DFT results

HfZrSeTe5 [Pm] was studied in r2SCAN+rVV10, where its density of states N(E) averaged over approximately EF ± 0.2 eV equals 0.230 states/eV per atom.

Ti3MoZn2 [Cmmm] was studied in LDA, where its density of states N(E) averaged over approximately EF ± 0.2 eV equals 0.950 states/eV per atom.